## rhombohedral ordered AlAs0.5Sb0.5 [No. 160], +1.5% shear deformation between [1-100] and [0001]
DFT (LDA) results
average nearest-neighbor distance: 2.501 angstrom
shortest Al–neighbor distance in the first coordination shell: 2.450 angstrom
maximum distance from Al to its first-shell neighbors: 2.645 angstrom

## trigonal Al4ZrC4 [No. 164], +3% shear deformation between [11-20] and [0001]
DFT-r2SCAN results
average nearest-neighbor distance: 2.034 angstrom
shortest C–neighbor distance in the first coordination shell: 1.917 angstrom
maximum distance from C to its first-shell neighbors: 2.399 angstrom